r²SCAN predicts that AmAsO4 (I4_1/a) has an electrons per atom (filled shells, Am 6d) of 1.1, a band centre from the valence band top (filled shells, Am 6d) of -4.74 eV, an electrons per atom (filled shells, Am 5f) of 6.2, a band centre from the valence band top (filled shells, Am 5f) of -0.43 eV, an electrons per atom (filled shells, As 4s) of 0.6 and a band centre from the valence band top (filled shells, As 4s) of -9.84 eV. r²SCAN gives Ba3Mg20In14 (Pm-3m) an electrons per atom (filled shells, Ba 5p) of 6.0, a band centre from the Fermi level (filled shells, Ba 5p) of -14.30 eV, an electrons per atom (filled shells, In 5s) of 1.4, a band centre from the Fermi level (filled shells, In 5s) of -6.00 eV, an electrons per atom (filled shells, In 5p) of 3.3 and a band centre from the Fermi level (filled shells, In 5p) of -2.52 eV. r²SCAN gives Pu4C2Cl5 (Immm) an electrons per atom (filled shells, Pu 6d) of 1.6, a band centre from the Fermi level (filled shells, Pu 6d) of -4.27 eV, an electrons per atom (filled shells, Pu 5f) of 5.4, a band centre from the Fermi level (filled shells, Pu 5f) of -1.13 eV, an electrons per atom (filled shells, C 2p) of 3.0 and a band centre from the Fermi level (filled shells, C 2p) of -4.02 eV. r²SCAN predicts that La2In2Ga (C2/m) has an electrons per atom (filled shells, In 5p) of 2.1, a band centre from the Fermi level (filled shells, In 5p) of -1.76 eV, an electrons per atom (filled shells, Ga 4s) of 1.1, a band centre from the Fermi level (filled shells, Ga 4s) of -6.27 eV, an electrons per atom (filled shells, Ga 4p) of 2.2 and a band centre from the Fermi level (filled shells, Ga 4p) of -2.07 eV. r²SCAN+U+rVV10 predicts that Tl2WBr6 (I4/m) has an electrons per atom (filled shells, Tl 6s) of 2.0, a band centre from the valence band top (filled shells, Tl 6s) of -3.70 eV, an electrons per atom (filled shells, Tl 6p) of 0.8, an electrons per atom (filled shells, W 5d) of 4.3, an electrons per atom (filled shells, Br 4p) of 5.3 and a band centre from the valence band top (filled shells, Br 4p) of -2.17 eV. r²SCAN+rVV10 predicts that C24H34N2O10 (P-1) has an electrons per atom (filled shells, C 2p) of 2.7, a band centre from the valence band top (filled shells, C 2p) of -5.12 eV, an electrons per atom (filled shells, H 1s) of 0.6, a band centre from the valence band top (filled shells, H 1s) of -5.50 eV, an electrons per atom (filled shells, O 2p) of 4.7 and a band centre from the valence band top (filled shells, O 2p) of -3.66 eV. r²SCAN predicts that La2CF (R-3m) has an electrons per atom (filled shells, La 5d) of 1.9, a band centre from the Fermi level (filled shells, La 5d) of -2.35 eV, an electrons per atom (filled shells, La 4f) of 0.2, a band centre from the Fermi level (filled shells, La 4f) of -2.26 eV, an electrons per atom (filled shells, C 2p) of 3.1 and a band centre from the Fermi level (filled shells, C 2p) of -1.70 eV. r²SCAN+rVV10 predicts that C9H12N2O5 (P21) has an electrons per atom (filled shells, N 2p) of 3.0 and a band centre from the valence band top (filled shells, N 2p) of -7.07 eV. r²SCAN gives NbMoGaC (P-3m1) an electrons per atom (filled shells, Nb 4d) of 4.1, a band centre from the Fermi level (filled shells, Nb 4d) of -3.38 eV, an electrons per atom (filled shells, Mo 4d) of 5.2, a band centre from the Fermi level (filled shells, Mo 4d) of -3.49 eV, an electrons per atom (filled shells, Ga 4s) of 1.1 and a band centre from the Fermi level (filled shells, Ga 4s) of -6.74 eV. r²SCAN predicts that BaAu2O2 (I4_1/amd) has an electrons per atom (filled shells, Ba 5p) of 5.9, a band centre from the valence band top (filled shells, Ba 5p) of -12.40 eV, an electrons per atom (filled shells, Au 5d) of 9.4, a band centre from the valence band top (filled shells, Au 5d) of -3.09 eV, an electrons per atom (filled shells, O 2p) of 5.1 and a band centre from the valence band top (filled shells, O 2p) of -3.61 eV. r²SCAN predicts that Sc3Ag2Sn4 (C2/m) has an electrons per atom (filled shells, Sc 3d) of 1.8, a band centre from the Fermi level (filled shells, Sc 3d) of -1.64 eV, an electrons per atom (filled shells, Ag 4d) of 9.8, a band centre from the Fermi level (filled shells, Ag 4d) of -5.13 eV, an electrons per atom (filled shells, Sn 5s) of 1.5 and a band centre from the Fermi level (filled shells, Sn 5s) of -7.34 eV. r²SCAN predicts that MnIrZnGa (F-43m) has an electrons per atom (filled shells, Ga 4s) of 1.3, a band centre from the Fermi level (filled shells, Ga 4s) of -7.96 eV, an electrons per atom (filled shells, Ga 4p) of 2.8 and a band centre from the Fermi level (filled shells, Ga 4p) of -4.36 eV. r²SCAN+rVV10 predicts that Cs3Pb2PaSe6 (C2/m) has an electrons per atom (filled shells, Pa 5f) of 1.7, a band centre from the valence band top (filled shells, Pa 5f) of -0.96 eV, an electrons per atom (filled shells, Se 4p) of 4.7 and a band centre from the valence band top (filled shells, Se 4p) of -1.56 eV. r²SCAN predicts that LaPd5Sn2 (Immm) has an electrons per atom (filled shells, Sn 5s) of 1.4, a band centre from the Fermi level (filled shells, Sn 5s) of -7.87 eV, an electrons per atom (filled shells, Sn 5p) of 2.6 and a band centre from the Fermi level (filled shells, Sn 5p) of -3.36 eV. r²SCAN predicts that Al3Ge (Pm-3m) has an electrons per atom (filled shells, Al 3p) of 1.9, a band centre from the Fermi level (filled shells, Al 3p) of -4.94 eV, an electrons per atom (filled shells, Ge 4s) of 1.5, a band centre from the Fermi level (filled shells, Ge 4s) of -7.84 eV, an electrons per atom (filled shells, Ge 4p) of 2.7 and a band centre from the Fermi level (filled shells, Ge 4p) of -4.42 eV. r²SCAN predicts that MnAu4Bi (P4/mmm) has an electrons per atom (filled shells, Bi 6p) of 3.2 and a band centre from the Fermi level (filled shells, Bi 6p) of -3.80 eV.